Computed values

HSE06 band edges on the r2SCAN+rVV10 line-up predicts that the W/o-Hf₀.₅Zr₀.₅O₂/W stack in short circuit ((001)-oriented Pca2_1 film, (110)-oriented metal) (8 cation planes thick, ordered alloy, bcc W strained to fit the film, abrupt single-domain model, polarization counted from cubic fluorite, with 1/2 O removed and 1/2 N added for each outermost cation at its top interface, polarized toward the top interface) (remark: this method missed its lab check) has an E_C − E_F at the interface that the polarisation points away from of 1.93 eV, a Schottky barrier for electrons Φ_Bn (P toward the contact) of 1.65 eV, a Schottky barrier for holes Φ_Bp (P away from the contact) of 3.84 eV and a hole injection barrier at the electrode to which the polarization points of 4.13 eV.